First-principles data

r2SCAN meta-GGA gives an O atom (bonded to 1 In and 3 Zn; 2.43 Å from the defect) at an O vacancy holding one H (charge +1; as H on metal; the missing O was bonded to 3 In; nearest metals In at 2.0 Å, In at 2.5 Å, Zn at 2.8 Å, In at 2.9 Å and In at 3.3 Å) in amorphous oxide with a metal composition of In:Ga:Zn = 4:2:3 (remark: not checked against measurements; a learned potential made the glass; without the cell's charged background, about 0.2 eV higher per unit of positive charge; with the core hole its sign may differ) an initial-state ΔBE(O 1s) vs. the O mean in the defect-free film of 0.40 eV and an initial-state O 1s core-level binding energy shift relative to the same atom in the defect-free structure of -0.12 eV.